Simulation summary

HfNb6Cl18 in R-3
functional: r²SCAN+rVV10
conduction-band density-of-states effective mass: 14 m_0
conduction-band effective DOS at room temperature: 1.3e+21 cm^-3
E_CB2 − E_CB1: 0.00 eV
m_h*: 9.6 m_0
valence band DOS mass: 5.4 m_0
effective valence band density of states (300 K): 3.2e+20 cm^-3

CaCuGe2O6 in C2/c, no. 15
functional: r²SCAN+U
average Bader volume per Ca atom: 11.5 Å3
average Bader volume per Cu atom: 11.7 Å3
average Bader volume per Ge atom: 7.9 Å3
average Bader volume per O atom: 15.4 Å3